* (110) NiY2N2 surface (space group No. 139), 9.7 Å film: LDA DOS within ~0.2 eV of E_F 0.194 states/eV per atom
* (110) BeGeN2 surface (space group No. 122), 8.9 Å film: LDA (remark: doubtful: it includes the strain energy of another functional's geometry) surface energy γ 2.5 J m-2
* Ta3Mo (space group P4/nmm), (101) surface, 9.4 Å film: r2SCAN mean NN distance 2.696 Å, film thickness t from the outermost nuclear positions 8.603 Å, smallest interatomic separation 2.589 Å
* Al5CuNi3Co (space group No. 99), v_Ni^0 (site 2 of 3), 40-atom cell, from the pure elements: PBEsol E_f 1.2 eV
* (11-20) Ti2Zr2CN3 surface (space group No. 160), 7.8 Å film: WC DOS within ~0.2 eV of E_F 0.392 states/eV per atom
* Re2SeTe3 (space group P-1), neutral O interstitial, 36-atom cell, from the pure elements: optB88-vdW (remark: doubtful: it includes the strain energy of another functional's geometry) E_f -0.7 eV
* In2AlPAs2 (space group I-4m2), (100) surface, 6.2 Å film: SCAN+rVV10 (remark: doubtful: it includes the strain energy of another functional's geometry) surface energy γ 0.8 J m-2
* Si (space group No. 206), Ti_Si, 1 in 64: PBEsol substitution energy 0.5 eV